Simulation summary

Within DFT (PBE), SrTl [Pm$\bar{3}$m] (+1.2% biaxial strain in the (001) plane) (remark: without LO-TO splitting) is found to have a highest Γ-point phonon frequency of 84 cm-1.
ordered Hf$_{0.5}$Zr$_{0.5}$O$_{2}$ [P4/mmm] (at 4 GPa) was studied in HSE06@PBE, where its theoretical energy gap equals 5.3 eV.
Within Stillinger-Weber (force field), CdZnSeTe [Pmm2] is found to have an average volume per atom of 28 Å3/atom.
Sr$_{2}$HfZrO$_{6}$ [I4/m] (+1.6% biaxial strain in the (001) plane, other dimensions held) was studied in DFT-LDA, where its directionally averaged hole effective mass (harmonic mean) equals 2.109 m0, its E$_{strained}$ − E$_{unstrained}$ equals 7.776 meV/atom and its average in-plane stress (tensile positive) equals 5.633 GPa.